MgZnSe2 (P3m1), (11-20) surface, 6.1 Å film
functional: AM05
electron affinity: 3.29 eV

monoclinic MoWTaS6 (Cm), 2D sheet, 1 layer
functional: rVV10
cleavage energy: 0.48 J/m²

zinc-blende SiGe, (110) surface, 7.8 Å film, hydrogen-capped
functional: PW91
ionization potential: 4.65 eV

rhombohedral Al2SeS (R3m), 2D sheet, 2 layers
functional: HSE06@PBE
theoretical smallest direct gap: 3.298 eV

orthorhombic Li3PS2Se2 (Fmm2), neutral selenium-on-sulfur antisite defect, 32-atom cell, from the pure elements
functional: rev-vdW-DF2
remark: doubtful: it includes the strain energy of another functional's geometry
defect formation energy: 0.56 eV

trigonal AlBNP (P3m1), neutral boron-on-phosphorus antisite defect, 36-atom cell
functional: DFT (LDA)
theoretical widest gap near the Fermi level: 0.205 eV
theoretical gap between filled and empty levels: 0.000 eV

BiSb3Se2Te3S, 2D sheet
functional: DFT-PBE
remark: doubtful
electron affinity: 4.35 eV

monoclinic Ge3SnSi2N8 (Pm)
functional: DFT-PBEsol
mean electron mass: 0.31 electron masses

Ge2Si (C2/m), (100) surface, 5.9 Å film, hydrogen-capped
functional: DFT (r2SCAN)
electron affinity: 2.95 eV

monoclinic Al2Ge2O7 (C2/c), (001) surface, 9.1 Å film
functional: SevenNet-0 (machine-learned potential)
surface energy: 1.05 J/m²

monoclinic ZnMg2Si2 (P2/c), (001) surface, 13.3 Å film
functional: PBE+D4
work function: 3.69 eV

beta-Cu2BaS2, (100) surface, 7.7 Å film
functional: rev-vdW-DF2
electron affinity: 3.50 eV

Na3As-type Rb3As, (0001) surface, 16.3 Å film
functional: DFT (r2SCAN)
ionization potential: 1.90 eV

cubic Zr3HfN4 (Pm-3m)
functional: DFT (LDA)
density of states within about 0.4 eV of the Fermi level: 0.326 states/eV per atom

monoclinic ScB7N8 (Cm), neutral vacant nitrogen site (site 7 of 8), 48-atom cell, from the pure elements
functional: MACE-MPA-0 (machine-learned potential)
remark: doubtful: it includes the strain energy of another functional's geometry
defect formation energy: 6.41 eV

MgTe, (10-10)-oriented film, about 12 Å thick, with S for the outermost Te
functional: PBE+D3+SOC
ionization potential: 5.43 eV